DFT-r2SCAN gives diffusion of interstitial sulfur in orthorhombic TiSi [Pnma] (remark: not checked against measurements) an activation barrier for 3D migration neglecting zero-point vibrational energy of 2.24 eV and an activation barrier for 3D migration including zero-point vibrational energy of 2.22 eV.
r2SCAN+rVV10 on rescaled r2SCAN geometries gives diffusion of interstitial oxygen in hexagonal Re [P63/mmc] (remark: the same calculation in r2SCAN missed its lab check on diffusivities; reaching this path from the most stable site may cost more) an activation barrier for 3D migration neglecting zero-point vibrational energy of 1.54 eV and an activation energy for three-dimensional migration including r2SCAN zero-point energy of 1.49 eV.